## rutile (titanium dioxide), Mo_Ti center, M_tot = 0 μ_B at q = +2, M_tot = 1 μ_B at q = +1
DD-r2SCAN results
remark: depends on the cell's size; such values missed their lab check
E_rel (q = +2, from the q = +1 geometry): 1.05 eV
Huang–Rhys factor S for relaxation in charge state +2 from the geometry of charge state +1: 26
ħΩ (charge +2, +2/+1 configuration coordinate): 35 meV
E_rel (q = +1, from the q = +2 geometry): 1.04 eV
Huang–Rhys factor S for relaxation in charge state +1 from the geometry of charge state +2: 30
ħΩ (charge +1, +2/+1 configuration coordinate): 29 meV

## Si (silicon), (Au_Si + Bi_Si) complex, M_tot = 0 μ_B at q = 0, M_tot = 1 μ_B at q = -1
r²SCAN results
remark: the spin is unsure; such values missed their lab check
E_rel (q = 0, from the q = -1 geometry): 0.08 eV
Huang–Rhys factor S for relaxation in charge state 0 from the geometry of charge state -1: 6.1
ħΩ (charge 0, 0/-1 configuration coordinate): 13 meV
E_rel (q = -1, from the q = 0 geometry): 0.09 eV
Huang–Rhys factor S for relaxation in charge state -1 from the geometry of charge state 0: 6.2
ħΩ (charge -1, 0/-1 configuration coordinate): 14 meV